Computed values

Within hybrid DFT (HSE06), a Si_N center in wurtzite GaN (most stable geometry for each charge state) (remark: not checked against measurements) is found to have a lowest diagonal component of the elastic dipole tensor in its principal axes, for charge state -1 and a Fermi level at the valence band edge (positive if it swells the crystal) of 21.9 eV, an intermediate principal value of the elastic dipole tensor (positive = expansive) for charge state -1, Fermi level at the VBM of 21.9 eV and an elastic dipole tensor, max. principal value (q = -1, E_F at VBM, > 0 for expansion) of 25.7 eV. the gas-phase dissociative electron attachment e⁻ + Rh(allyl)(CO)2 → Rh(CO)2⁻ + allyl was studied in ωB97M-V//ωB97X-D3(BJ) (remark: not checked against measurements), where its thermodynamic threshold energy at 0 K equals 1.44 eV. the reaction SiClI2* → SiClI* + I* on Ru/Si-terminated CsCl-type RuSi(110) was studied in optB88-vdW//rev-vdW-DF2 (remark: not checked against measurements), where its Δ_rE for separately adsorbed species equals 0.09 eV. gaseous MnI(CO)4 (name: tetracarbonyliodomanganese) was studied in PBE0-D3(BJ)//ωB97X-D3(BJ) (remark: not checked against measurements; a ground state's spin is unsure), where its adiabatic ionization energy (AIE) equals 7.99 eV. Within rev-vdW-DF2, CH2CH2OH* dissociation to CH2CHOH* + H* at the (111) surface of nickel is found to have a length of the breaking C-H bond in the transition state of 1.42 Å, a magnitude of the imaginary vibrational wavenumber at the saddle point, slab kept rigid of 824 cm⁻¹, a net Bader charge of the adsorbate at the transition state of -0.29 e and a ZPE correction to the forward barrier of -0.20 eV. The etch step (*O)2SiF(OH) + HF(g) + NH3(g) → (*O)2SiF2 + H2O(g) + NH3(g) (HF replacing OH, with NH3 as the proton's relay) on α-quartz SiO2(0001) with a silanol number of 9.7 OH/nm² (all geminal) (1.44 nm² slab model) was studied in HSE06-D3(BJ)//r2SCAN+rVV10 with a ωB97M-V cluster correction (remark: r2SCAN+rVV10 missed its lab check on barriers; a higher saddle may lie on the way; a lower adsorbed state, with the proton already passed, may exist; a proton is already shared or passed in the adsorbed state; the saddle covers only a later part of the step; the saddle may be that of another motion), where its E_act (adsorbed reactants → TS) equals 0.51 eV and its overall barrier height (greatest energy of any state above any preceding one, desorption steps included) equals 1.21 eV. A C_Si center in PtSi (Pnma) was studied in RPBE (remark: not checked against measurements; the crystal distorts easily, so it may depend on the cell), where its formation energy relative to the most stable C site in the extreme Pt-rich limit, where a native defect has zero formation energy equals 1.71 eV, its formation energy relative to the most stable C site in the extreme Si-rich limit, where a native defect has zero formation energy equals 2.87 eV and its ΔE_f relative to the most stable C site (midpoint chemical potentials) equals 2.29 eV. Within HSE06 on r2SCAN geometries, a Zn atom (bonded to 4 O; 2.65 Å from the defect) at an O vacancy holding one H (charge +1; as H on metal; the missing O was bonded to 1 Ga and 3 Zn; nearest metals Zn at 1.7 Å, Zn at 1.8 Å, Zn at 2.6 Å, Ga at 3.2 Å and Ga at 3.2 Å) in amorphous gallium zinc oxide with an atomic Ga:Zn ratio of 1:1 (remark: such values missed their lab check; a learned potential made the glass; includes a lasting rearrangement of the glass) is found to have a C_Q(⁶⁷Zn) of 29.0 MHz.